First-principles data

## Au5AgPtCd in Immm, orthorhombic
PET-OMAD-S (machine-learned potential) results
E_form: -0.06 eV atom⁻¹

## Cu2InGaS4 in I-4
DFT-r2SCAN results
remark: without LO-TO splitting
highest-frequency Γ mode without LO–TO splitting: 396 cm^-1

## SnZn2AuBa in I4mm, tetragonal
DFT (LDA) results
average DOS within approximately ±0.2 eV of the Fermi level: 0.407 states/eV per atom

## SnSiO4 in Cmmm, orthorhombic, -1% strain applied along the [001] axis
DFT-HSE06 results
theoretical band gap Eg: 4.16 eV

## GePb3C3Sn in Amm2, orthorhombic
PET-OMat-S (machine-learned potential) results
min. optical phonon freq. at Γ (imag. as negative): 39.97 cm^-1

## CuIr3 in Cmmm, -2.4% uniaxial strain along [100]
DFT-PBEsol results
volume per atom: 13.5 Å³/atom

## PdNiAgIn2 in P3m1, at 4 GPa
DFT-PBEsol results
volume per atom: 17.2 Å³/atom

## KLaO2 in R-3m, at 7.5 GPa
PET-MAD-S 1.6 (machine-learned potential) results
direction-averaged lattice contribution to the thermal conductivity at 300 K: 9.427 W m-1 K-1
basal-plane (⊥ c) lattice thermal conductivity at T = 300 K: 11.13 W m-1 K-1
κL along the c axis at 300 K: 6.023 W m-1 K-1
direction-averaged lattice contribution to the thermal conductivity at 300 K with every element isotopically pure: 9.464 W m-1 K-1

## ZnRu2W in P4/mmm, tetragonal
PET-OMat-S (machine-learned potential) results
C44: 104.6 GPa
Poisson's ratio (Hill): 0.320
polycrystalline longitudinal sound velocity: 5.102 km s⁻¹
S-wave velocity of the polycrystalline material: 2.624 km s⁻¹
θD from the mean sound velocity: 359.2 K

## Ga5InBAs7 in R3m, rhombohedral
DFT-PBEsol results
volume per atom: 22.1 Å³/atom

## AlIn2YN4 in Cmmm, orthorhombic, using the ScIn2AlN4 cell parameters
WC results
theoretical direct band gap: 0.891 eV

## AuCrSe4 in P2/m, monoclinic
DFT-r2SCAN results
net magnetic moment μ: 0.00 μB per atom

## SnCrGe in I4mm, tetragonal
DFT-r2SCAN results
volume per atom: 16.2 Å³/atom

## Fe2P-type Pd2Ge, -3% equibiaxial strain in (0001), other strain components zero
PET-OMat-S (machine-learned potential) results
E(ε) − E(0): 30.64 meV/atom
average in-plane normal stress (+ tensile, − compressive): -11.79 GPa

## Ru6Hf2B in Fm-3m, cubic, using the Nb2Ru6B cell parameters
r²SCAN+SOC results
average DOS within approximately ±0.2 eV of the Fermi level: 1.075 states/eV per atom

## Al2CdZnBr8 in P1, triclinic
rVV10 results
bulk modulus B: 13 GPa